Simulation summary

[r2SCAN, from the optical spectrum] Ti4SiN2 in Cmcm, #63: plasma energy of the free electrons = 3.03 eV
[r2SCAN+U] MgMn3Cr8O16 in P-4m2, #115: free path beyond which half of the heat is carried at 300 K by the Boltzmann equation in r2SCAN+U = 204.4 nm, share of the heat-carrying phonons' scattering that is by four-phonon collisions at 300 K by the Boltzmann equation in r2SCAN+U = 4.0 %
[r2SCAN+rVV10, with independent particles] BiScS2 in R-3m, #166: film's extinction coefficient k at 248 nm = 1.59, film's refractive index n at 248 nm = 1.87
[r2SCAN+D4] TiTeSe in C2/m: bulk modulus = 29 GPa
[r2SCAN+rVV10] Cu2ZnSnTe3Se in Cm, #8: free path beyond which half of the heat is carried at 300 K by the Boltzmann equation in r2SCAN = 139.2 nm, share of the heat-carrying phonons' scattering that is by four-phonon collisions in r2SCAN with dispersion forces at 300 K = 15 %
[HSE] aluminum monotelluride (AlTe) in R3m, #160: calculated least direct gap = 2.46 eV
[GGA-PBEsol] La3TiO in Pm-3m, #221: formation energy = -1.00 eV per atom
[r²SCAN] L10 CuAu: density = 14.89 g/cm³, energy above competing phases = -7 meV/atom, cohesive energy = 3.71 eV/atom, states at Fermi level = 0.28 per eV per atom; vs experiment: CuAu (tetra-auricupride, P4/mmm): density = 15.03 g/cm³
[r2SCAN+U] La3SmCr4O12 in Pm, #6 (remark: 4f moments left out): largest atomic moment = 2.37 μB, magnetisation = 0.00 T, lead of parallel spins over the best other order = -55 meV per magnetic atom
[r²SCAN] NaCl-type zirconium monoboride: magnetic moment = 0.00 μB per atom
[phonons at Γ and the response to a field (r2SCAN+rVV10)] aluminum monosulfide (AlS) in P63/mmc, #194: static permittivity, as AMSET was given it = 7.2, polar phonon's effective energy = 55 meV
[r²SCAN] FeIn3 in P42/mnm, #136, (111) facet: surface energy = 0.73 J/m²